DFT results

According to HSE06, an indium–nickel defect pair (In_Si–Ni_i) in diamond cubic Si (charge 0, spin 1/2, about Cs symmetry, nucleus: Si with 4 Si at 2.34 to 2.36 Å, 4.51 Å from the atom with the most spin, mean of 2 alike) has a spin density integrated over the atom's Voronoi cell of 0.018 electrons, a spin-up minus spin-down s occupation in the atom's PAW sphere of 0.001 electrons, a p contribution to the site's PAW-sphere spin magnetisation of 0.004 electrons and an integrated d spin density inside the atomic PAW sphere of 0.002 electrons. At the rev-vdW-DF2 level, the band of the Ga-O stretch of O bonded to two Ga and In (one mode per cell) at the reacting site before the step O-GaMe2* + H2O → O-GaMe(OH)* + CH4 (earlier: GaMe3 binds at O-H and loses Me as CH4) on a-InGaZnO4 surface at a coverage of 6.9 OH/nm² (computational cell 1.2 nm² in area) (remark: one small patch, and a learned potential made the glass) shows a ⟨d⟩ of the stretching bonds of 1.893 Å. According to PBEsol on rescaled RPBE geometries, migration of the argon interstitial in Co (space group Fm-3m, no. 225) (ferromagnetic state) (remark: not checked against measurements; the small cell strains the interstitial, raising its energy; the small cell strains the saddle, raising its energy) has an activation barrier for 3D migration neglecting zero-point vibrational energy of 0.40 eV and an activation energy for three-dimensional migration including RPBE zero-point energy of 0.37 eV. According to r2SCAN, the 14 O atoms (those within 4 Å of the defect) at an O vacancy holding one H (charge +1; as H on metal; the missing O was bonded to 2 In, 1 Ga and 1 Zn; nearest metals Ga at 1.8 Å, Zn at 2.1 Å, In at 2.2 Å, In at 2.5 Å and In at 3.4 Å) in amorphous multicomponent oxide with In, Ga and Zn cations in a mole ratio of 3:2:1 (remark: not checked against measurements; a learned potential made the glass; without the cell's charged background, about 0.2 eV higher per unit of positive charge) has a mean initial-state O 1s core-level shift (CLS) in binding energy vs. the same atoms without the defect of 0.17 eV. According to r2SCAN, an In atom (bonded to 4 O and 1 H; to 5 O without the defect; 1.87 Å from the defect) at interstitial H (charge -1; as H on metal; nearest metals Zn at 1.7 Å, In at 1.9 Å, Zn at 2.7 Å, Zn at 2.8 Å and Zn at 3.0 Å) in In-Zn-O in the amorphous phase (In:Zn at. ratio 1:5) (remark: such values missed their lab check, which had only other elements; a learned potential made the glass; usually not the lowest form at this charge; includes a lasting rearrangement of the glass) has a C_Q (e²qQ/h) of ¹¹⁵In of 225 MHz and an asymmetry η_Q of the quadrupole coupling tensor of 0.67. According to HSE06, Ru on La's site in rhombohedral LaAlO3 (space group R-3c) (remark: less sure for a partly filled d or f shell; r2SCAN misplaces the host's 4f levels; the host's gap may be too narrow) has a (−/2−) double acceptor level above the valence band of 3.79 eV, a (−/2−) double acceptor level below the conduction band of 1.68 eV, a (2−/3−) triple acceptor level above the valence band of 5.13 eV and a (2−/3−) triple acceptor level below the conduction band of 0.34 eV. According to HSE06, Ta on Ga's site in wurtzite GaN (space group P63mc) (charge +1, spin 1/2, about Cs symmetry, nucleus: Ta with 4 N at 1.98 to 2.05 Å, part of the defect and with the most spin) (remark: transition-metal guests' couplings missed their lab check; the orbital term is left out, and may be large; the isotropic part lacks core polarization; in a test radical the isotropic part was over 25% off the all-electron value) has an anisotropic hf constant b(¹⁸¹Ta) (defined by A∥ = a + 2b) of 58.6 MHz. At the r2SCAN ΔSCF level, a magnesium–oxygen defect pair (MgSi–OC) in 4H-SiC (4H polytype, charge 0, on the Si site with 4 C at 1.88 to 1.89 Å and the C site with 4 Si at 1.88 to 1.90 Å, atom: Mg with 3 C at 2.06 to 2.07 Å and 1 O at 2.12 Å, part of the defect) (remark: such values missed their lab check, which had only other elements; the frozen core may make Mg's shifts 10 to 20% too large) shows a ΔE_B(Mg 2p) relative to Mg_Si (q = -2) of 1.74 eV, an initial-state term of ΔE_B(Mg 2p) (reference: Mg on the Si site, defect charge -2) of 1.60 eV and a final-state contribution to the Mg 2p core-level shift relative to Mg on the Si site in charge state -2 of 0.14 eV. According to HSE06, a chlorine–lithium defect pair (ClO–LiGa) in beta-Ga2O3 (space group C2/m, no. 12) (charge +1, spin 1, on the Ga site with 4 O at a mean 1.84 Å and the O site with 3 Ga at a mean 1.91 Å, about Cs symmetry) has a summed spin population Σρ(Cl) of 0.02 electrons, a summed spin population Σρ(Ga) of -0.04 electrons, a summed spin population Σρ(Li) of -0.01 electrons and a summed spin population Σρ(O) of 2.03 electrons. According to r2SCAN+rVV10, Si2H6(ads) on freestanding ML-WSe2 (molecular adsorbate, areal density 0.66 nm⁻²) has a surface deformation energy of 0.00 eV, an adsorbate deformation energy of 0.05 eV, an interaction energy of the strained adsorbate and surface in the distortion/interaction analysis of -0.33 eV and a nonlocal vdW term of the adsorption energy of -0.24 eV. According to ωB97M-V//r2SCAN+rVV10, the ligand transfer F* + BCl3 → Cl* + BFCl2, which hands Cl to a top Al atom (originally bonded to 6 F) on six-coordinate site of α-AlF3(01-12) (periodic surface cell, 1.92 nm² in area) (remark: r2SCAN+rVV10 missed its lab check on barriers; a lower path may exist) has an intrinsic barrier from the adsorbed state of 0.82 eV, a saddle-point energy relative to the separated reactants of -0.25 eV and an E_a,rev (from an intermediate) of 0.61 eV. At the r2SCAN-D4//ωB97X-D3(BJ) level, the gas-phase formation of Ti(C2H5)(CH3)Cl2 and Zn(C2H5)Cl from Ti(CH3)Cl3 and Zn(C2H5)2 via ligand exchange (remark: not checked against measurements) shows a reaction enthalpy ΔH_r (298 K) of 9.9 kJ mol⁻¹. According to PBEsol ΔSCF on r2SCAN+rVV10 geometries, an S atom (bonded to O) of intact adsorbed SOCl2 on bare TiN(100) surface (coverage 0.86 × 10¹⁴ cm⁻²) (remark: its lab check passed, but had no case like this; partly dissociated, with a bond stretched by over 18%; at best metastable, as a reacted form is lower) has a binding energy of the S 2p3/2 photoemission line (zero at the Fermi level, calibrated using one measured line) of 162.70 eV. At the LAK on r2SCAN geometries level, a Zn atom (bonded to 4 O; 3.76 Å from the defect) at an O vacancy (charge +2; the missing O was bonded to 2 Ga and 1 Zn; nearest metals Ga at 2.7 Å, Ga at 3.2 Å, Ga at 3.3 Å, Zn at 3.4 Å and Ga at 3.5 Å) in Ga-Zn-O in the amorphous phase (Ga:Zn at. ratio 1:1) (remark: such values missed their lab check; a learned potential made the glass; includes a lasting rearrangement of the glass) shows a ⁶⁷Zn quadrupolar coupling constant C_Q of 17.6 MHz. According to HSE06 (relaxed in HSE06), H_i in a-Ga-Sn-O (Ga:Sn = 1:1) (averaged over sites) (remark: a learned potential made the glass; not checked against measurements; the RPA puts such levels lower in energy; some of its traps are shallow in r2SCAN, and may ionise in a larger cell) has a (+/−) transition level below the conduction band of -0.39 eV and a +1/-1 defect level depth below the conduction band edge (positive = below E_C), after any hop to a lower-energy site in each charge state of -0.38 eV. At the r2SCAN-D4/SMD//B3LYP-D4 level, the aqueous-phase scission of the Si-O linkage by HF2⁻ in the Si(CH3)F2-OSiH3 cluster representing an organosilicate low-κ dielectric (associative alternative to the lowest reaction path identified, at 1 M etchant with 3 more explicit waters) (remark: this method missed its lab check; the vibrations don't confirm a saddle) shows a ΔG‡ at 25 °C (maximum rise in G from the reactants or any prior minimum) of 47.3 kJ mol⁻¹. At the transition-state theory on HSE06-D3(BJ)//r2SCAN+rVV10 with a ωB97M-V cluster correction level, the reaction O-H* + O-Pd(hfac)* → (O)2Pd* + Hhfac (later ligand exchange; following O-H* + Pd(hfac)2 → O-Pd(hfac)* + Hhfac; the grafted Pd is bonded to one O and one OH of the surface) on amorphous SiO2 with 4.1 × 10¹⁴ OH groups/cm² (simulation box cross-sectional area: 1.45 nm2) (remark: r2SCAN+rVV10 missed its lab check on barriers; may be largely strain; one patch of a glass that a learned potential made; the products lie above the transition state) shows a lg k (k in s⁻¹) from the initial state at 100 °C of -6.0, a lg k (k in s⁻¹) from the initial state at 200 °C of -2.0, a lg k (k in s⁻¹) from the initial state at 300 °C of 0.6 and a lg k (k in s⁻¹) from the initial state at 400 °C of 2.4. At the HSE06 on r2SCAN geometries level, an In atom (with a share of the trapped electrons; neighbours O at 2.09, 2.14, 2.14 and 2.28 Å; nearest metal In at 3.08 Å; 1.81 Å from the defect) at an O vacancy with one H 3.8 Å away (charge -1; as H on metal; the missing O was bonded to 3 In; the metals nearest to the vacant site are In at 1.8 Å, In at 1.9 Å, In at 2.2 Å, In at 3.5 Å and In at 3.5 Å) in In2O3 in the amorphous phase (remark: such values missed their lab check, which had only other elements; a learned potential made the glass; it may ionize in a larger cell; metals trap two of the electrons, and in HSE06 such forms are almost never as stable as charge +1) shows a C_Q (e²qQ/h) of ¹¹⁵In of -224 MHz and an asymmetry η_Q of the quadrupole coupling tensor of 0.80. At the LAK on r2SCAN geometries level, an O atom (bonded to 1 In and 2 Ga; to 1 In and 3 Ga without the defect; 3.62 Å from the defect) at an O vacancy (charge 0; the missing O was bonded to 2 In and 1 Ga; nearest metals Ga at 1.4 Å, In at 2.1 Å, In at 2.5 Å, Ga at 2.9 Å and Ga at 3.3 Å) in In-Ga-O in the amorphous phase (In:Ga at. ratio 1:2) (remark: such values missed their lab check; a learned potential made the glass) shows a ¹⁷O quadrupolar coupling constant C_Q of 5.45 MHz. According to r2SCAN+rVV10, the band of the rock of NH2 bonded to two Mo (mixed with the twist of NH2 bonded to two Mo; the lower in wavenumber of 2 such; one mode per cell) at the reacting site after the step NH3 → NH2* + H* (NH3 dissociates at a bond to H) on Mo(110), with half a layer of O in threefold hollows (2×1) (1.1 nm² cell) (remark: the product may have lower forms) has a relative weight of the specified vibration in the band of 46 %. At the RPBE//rev-vdW-DF2 level, CH2CN(ads) → CHCN(ads) + H(ads) on Al/Cu-terminated η2-CuAl(001) in the b < c < a axis setting (remark: not checked against measurements) shows a reaction energy with each species adsorbed separately of 0.43 eV. At the LAK ΔSCF on r2SCAN geometries level, an O atom (neighbours Ga at 1.90 Å (which has 4 O), Ga at 1.93 Å (5 O), Ga at 2.01 Å (5 O), Zn at 2.05 Å (4 O); 2.34 Å from the defect) at an O vacancy (charge 0; the missing O was bonded to 1 In, 1 Ga and 2 Zn; nearest metals Zn at 1.7 Å, In at 1.7 Å, Zn at 1.8 Å, Ga at 2.4 Å and Ga at 3.6 Å) in amorphous multicomponent oxide with In, Ga and Zn cations in a mole ratio of 1:4:1 (remark: not checked against measurements; a learned potential made the glass) shows an O 1s BE shift vs. mean O BE of the defect-free film of 0.80 eV. At the HSE06 level, a silicon–strontium defect pair (SiZr–SrZr) in monoclinic ZrO2 (charge -1, spin 1/2, about C1 symmetry, nucleus: Zr with 7 O at 2.03 to 2.24 Å, 2.21 Å from the atom with the most spin) (remark: this charge is never the stable one; the isotropic part is numerically unsure by about 3 MHz; the isotropic part lacks core polarization) shows an A(⁹¹Zr) principal value (smallest in magnitude) of 6.95 MHz, a ⁹¹Zr principal hyperfine coupling constant of intermediate magnitude of 7.14 MHz and a ⁹¹Zr hyperfine interaction tensor eigenvalue of greatest magnitude of 8.49 MHz. According to ωB97M-V/SMD//B3LYP-D4, In–As bond cleavage in In(OH)2(H2O)-AsH2 (a cluster model of InAs) by HF in aqueous solution (no further explicit waters, etchant at 1 mol/L, a path on which the metal first binds the new group) (remark: this method missed its lab check; includes the metal's uptake of water; the metal may hold too few waters) has an E_elec(PC) rel. to isolated reactants of -8.3 kJ mol⁻¹. At the rev-vdW-DF2 level, the reaction Al(N(CH3)2)3* → Al(N(CH3)2)2* + N(CH3)2* on Al/Sc-terminated Al3Sc(111) precovered with 2.0 Me-amd per nm² (2.03 nm² cell, Me-amd: N,N'-dimethylacetamidinate) shows an Al–N distance in the transition state, breaking bond of 2.80 Å, a ν‡ (magnitude of the imaginary frequency, fixed slab) of 68 cm-1, a net Bader charge of the adsorbate at the transition state of -1.31 e and a ΔE_ZPE‡ for the forward reaction of -0.05 eV. At the TASK on r2SCAN geometries level, MgZnO2 (Pmc21) with Sb on 3.12% of the Mg sites (6.6×10²⁰ cm⁻³) (ordered alloy, periodic array of neutral dopants, at the undoped r2SCAN lattice, no spin-orbit coupling) (remark: the same calculation in HSE06 missed its lab check) shows a calculated change in E_g with doping (host-like valence edge to host-like conduction edge) of 0.073 eV. At the PBEsol level, Ru substituting for Si at the coincidence interface of C54 TiSi2(001) with Ru(0001) (one solute atom per 0.79 nm², matched at 1:3 surface cells, rotated by 29.9°, Ru strained by 2% and 1.4%, with a the shortest axis and c the longest) (remark: the same calculation in r2SCAN missed its lab check; an idealized interface, with no sites tried inside the Ru; the conductor would break within itself first) shows a solute-induced change in the work of separation per solute atom in the Rice-Wang model, solute on the Ru side after fracture (negative = embrittling) of 1.82 eV. According to HSE06 on r2SCAN+rVV10 geometries, polar orthorhombic (Pca21) Hf0.5Zr0.5O2 with Zn on 3.12% of the cation sites and compensating vacancies on 1.56% of the O sites ((001) epitaxial film, biaxial strain of +2%, alloy modelled by one Zr16Hf15ZnO63 SQS, spatially uniform switching via a tetragonal structure) (remark: not checked against measurements; the band's highest image may be no saddle; the tetragonal structure is no minimum here, so the path may pass by others) has a polarization reversal barrier of 45.5 meV per formula unit. According to r2SCAN, an O atom (bonded to 4 Zn at 1.92 to 2.04 Å) in amorphous In-Zn oxide (In:Zn = 1:3) (defect-free, quenched sample 6) (remark: such values missed their lab check; a learned potential made the glass) has a ¹⁷O quadrupolar coupling constant C_Q of -1.49 MHz and an asymmetry η_Q of the quadrupole coupling tensor of 0.01. According to rev-vdW-DF2 on r2SCAN+rVV10 geometries, one Cl atom on a free-standing h-BN sheet, one layer thick, with a Stone–Wales bond-rotation defect (as landed from above on the face-asymmetric relaxed defect (upper side defined)) (remark: bonds of the sheet break open; new bonds form within the sheet; the atom heals the defect) has a net magnetic moment of 1 μ_B. At the optB88-vdW on rev-vdW-DF2 geometries level, an ordered monolayer of the sulfonic acid C18H38O3S (R-SO3H → RSO3* + ½ H2, R = octadecyl) on pristine (111) facet of Al (remark: this kind of calculation missed its lab check) shows a packing density with the lowest energy per molecule among 3.63, 4.15 and 4.84 of 3.63 molecules/nm². According to B3LYP-D4/C-PCM, the first transition state in the aqueous oxidation of the Si-Si bond of SiHF-Si on an edge of a ten-atom cage cut from silicon and capped with H, as on a (100) face (a cluster model of silicon) by ClO⁻ (3 further explicit waters, etchant at 1 mol/L, multistep oxidation; at this point: Si-O forms) has a r(Si–Si_leaving) of 2.342 Å, an imag. freq. (abs. value) of 40 cm-1, a Si···O distance for the bond being formed of 2.677 Å and a forming bond–leaving group bond angle of 88 deg.